## B2 nickel monoaluminide, substitutional chromium impurity at the aluminum site
GGA-PBEsol results
remark: not checked against measurements
principal value of the isotropic elastic dipole tensor, P (positive = expansive): 0.1 eV

## α-tantalum metal, substitutional scandium dopant
r²SCAN results
remark: the same calculation in PBEsol missed its lab check
principal value of the isotropic elastic dipole tensor, P (positive = expansive): 4.6 eV

## B2 RuAl [Pm-3m], Rh on Ru's site
r²SCAN results
remark: not checked against measurements
principal value of the isotropic elastic dipole tensor, P (positive = expansive): -0.3 eV

## cubic Co (cobalt metal) [Fm-3m, no. 225], substitutional nickel dopant
RPBE results
remark: this method missed its lab check
principal value of the isotropic elastic dipole tensor, P (positive = expansive): -0.1 eV

## beta-carborundum, interstitial aluminum atom, minimum-energy geometry along the jump path
GGA-PBEsol results
remark: not checked against measurements
elastic dipole P at charge +3, Fermi level at the valence band maximum, with Pij = P δij (positive for expansion of the host): 16.2 eV

## rock-salt titanium monocarbide [Fm-3m, no. 225], substitutional rhodium impurity at the titanium site
RPBE results
remark: not checked against measurements
principal value of the isotropic elastic dipole tensor, P (positive = expansive): -0.6 eV

## diamond-cubic germanium, interstitial cobalt atom, charge-state-specific ground-state geometry
r²SCAN results
elastic dipole P at charge +1, Fermi level at the valence band maximum, with Pij = P δij (positive for expansion of the host): 3.4 eV

## diamond cubic elemental silicon [Fd-3m, no. 227], substitutional tungsten dopant, charge-state-specific ground-state geometry
r²SCAN results
diagonal component of the isotropic elastic dipole tensor, P11 = P22 = P33 (charge state 0, positive for lattice expansion): 3.7 eV

## fluorite-type nickel disilicide, substitutional gallium impurity at the nickel site
r²SCAN results
remark: not checked against measurements
principal value of the isotropic elastic dipole tensor, P (positive = expansive): 14.9 eV

## B1 magnesia, substitutional iron impurity at the magnesium site, charge-state-specific ground-state geometry
HSE results
remark: the supercell may bias an open shell's anisotropy; not checked against measurements
elastic dipole P at charge +1, Fermi level at the valence band maximum, with Pij = P δij (positive for expansion of the host): 0.5 eV

## face-centered cubic iridium, substitutional yttrium dopant
r²SCAN results
remark: the same calculation in PBEsol missed its lab check
principal value of the isotropic elastic dipole tensor, P (positive = expansive): 19.3 eV

## L12 scandium trialuminide, substitutional tungsten impurity at the scandium site
GGA-PBEsol results
remark: not checked against measurements
principal value of the isotropic elastic dipole tensor, P (positive = expansive): -5.7 eV

## cubic gallium(III) arsenide, substitutional boron impurity at the gallium site, charge-state-specific ground-state geometry
r²SCAN results
diagonal component of the isotropic elastic dipole tensor, P11 = P22 = P33 (charge state 0, positive for lattice expansion): -9.7 eV

## cubic Pt (platinum) [Fm-3m, no. 225], substitutional antimony dopant
RPBE results
remark: the same calculation in PBEsol missed its lab check
principal value of the isotropic elastic dipole tensor, P (positive = expansive): 7.2 eV

## fcc aluminium, interstitial hydrogen atom, minimum-energy geometry along the jump path
r²SCAN results
remark: a rival form or path lies close; the same calculation in PBEsol missed its lab check
principal value of the isotropic elastic dipole tensor, P (positive = expansive): 2.5 eV

## c-boron monoarsenide, substitutional silicon impurity at the arsenic site, charge-state-specific ground-state geometry
r²SCAN results
remark: not checked against measurements
elastic dipole P at charge -1, Fermi level at the valence band maximum, with Pij = P δij (positive for expansion of the host): -1.9 eV

## rock-salt titanium mononitride, interstitial helium atom, minimum-energy geometry along the jump path
r²SCAN results
remark: not checked against measurements
principal value of the isotropic elastic dipole tensor, P (positive = expansive): 10.8 eV

## fluorite calcium difluoride, interstitial hydrogen atom, charge-state-specific ground-state geometry
r²SCAN results
remark: not checked against measurements
elastic dipole P at charge -1, Fermi level at the valence band maximum, with Pij = P δij (positive for expansion of the host): 4.4 eV

## fcc copper, substitutional phosphorus dopant
GGA-PBEsol results
remark: this method missed its lab check
principal value of the isotropic elastic dipole tensor, P (positive = expansive): 1.0 eV

## cubic Rh (metallic rhodium) [Fm-3m, no. 225], substitutional vanadium dopant
r²SCAN results
remark: the same calculation in PBEsol missed its lab check
principal value of the isotropic elastic dipole tensor, P (positive = expansive): -1.6 eV

## zinc-blende SiGe, interstitial silver atom, ordered alloy, at the energy minimum of the migration path
GGA-PBEsol results
remark: not checked against measurements
elastic dipole P at charge +1, Fermi level at the valence band maximum, with Pij = P δij (positive for expansion of the host): 8.1 eV

## B1 zirconium mononitride, substitutional gallium impurity at the zirconium site
RPBE results
remark: not checked against measurements
principal value of the isotropic elastic dipole tensor, P (positive = expansive): -3.1 eV

## Mo [Im-3m], Ir on Mo's site
GGA-PBEsol results
remark: this method missed its lab check
principal value of the isotropic elastic dipole tensor, P (positive = expansive): -2.3 eV

## cubic tantalum monocarbide, substitutional fluorine impurity at the carbon site
r²SCAN results
remark: not checked against measurements
principal value of the isotropic elastic dipole tensor, P (positive = expansive): 11.2 eV